DFT results

With hybrid DFT (HSE06), we obtain for the (011) surface plane of lanthanum bismuth oxide La3BiO7 [Cmcm] (top layer 2 O, then O and 2 O, from the bulk band edges) an ionization energy of 6.72 eV. With r2SCAN with HSE06 band edges, we obtain for a vacant Mg site (Va_{Mg}) in magnesium aluminum oxide Mg3Al14O24 [Cm] (site at 0.51 0 0.76, multiplicity 2, Wyckoff letter a) a number of unpaired electrons in the +2 charge state of 2, a number of unpaired electrons in the -1 charge state of 1 and a number of unpaired electrons in the -2 charge state of 0.00.